We ran RPBE-D3//r2SCAN+rVV10 on COS adsorbed on fluorinated monoclinic HfO2(-111), with 18.3 F per nm² (coverage 0.76 per nm², intact) (remark: not checked against measurements; the surface is metastable, as it has a lower form; a bond of the surface opens) and found that its binding energy to the surface (negative if bound) is -0.11 eV.
We ran HSE06-D3//r2SCAN+rVV10 on SiMe4 adsorbed on Si(100)-(2×1), with one Cl on each dimer atom (coverage 0.85 per nm², intact) (remark: not checked against measurements) and found that its binding energy to the surface (negative if bound) is -0.33 eV.
We ran r2SCAN+rVV10 on AlMe2Cl adsorbed on bare α-quartz SiO2(0001), closed by siloxane bridges (coverage 0.70 per nm², intact) (remark: not checked against measurements; counts from the monomer, though the vapour can be largely dimers) and found that its binding energy to the surface (negative if bound) is -0.60 eV.
When SiMe3(NHSiMe3) adsorbed on hydroxylated bixbyite Y2O3(111), with 3.1 bridging OH per nm² (not dissociated, surface concentration 0.52E14 cm-2) is calculated with HSE06-D3//r2SCAN+rVV10 (remark: not checked against measurements), the binding energy to the surface (negative if bound) is -1.29 eV.
When pyridine adsorbed on amorphous Al2O3 with 7.2 OH per nm² (coverage 0.90 per nm², intact) is calculated with HSE06-D3//r2SCAN+rVV10 (remark: not checked against measurements; one small patch, and a learned potential made the glass; the surface is metastable, as it has a lower form), the binding energy to the surface (negative if bound) is -1.44 eV.
When Si<sub>2</sub>Cl<sub>6</sub>* on the Si-terminated hexagonal MoSi<sub>2</sub>(10-11) surface is calculated with r2SCAN+rVV10//rev-vdW-DF2 (remark: the same calculation in rev-vdW-DF2 missed its lab check), the ΔE<sub>ads</sub> (negative for stable adsorption) is -0.56 eV and the ΔE<sub>form</sub> with HCl, SiH<sub>4</sub> and H<sub>2</sub> gases as the energy reference is -5.48 eV.
When MoO2(acac)2 adsorbed on Mo(110) precovered with 3.4 C2H5 per nm² (1.75 nm² cell, acac: acetylacetonate) is calculated with optB88-vdW//rev-vdW-DF2 (remark: the same calculation in rev-vdW-DF2 missed its lab check on clean surfaces), the ΔE<sub>ads</sub> (negative for stable adsorption) is -5.18 eV.
We ran vdW-DF2 on SiPh(OMe)3 adsorbed on bare Cu(111) (not dissociated, surface concentration 0.67E14 cm-2) (remark: the same calculation in r2SCAN+rVV10 missed its lab check) and found that its binding energy to the surface (negative if bound) is -0.83 eV.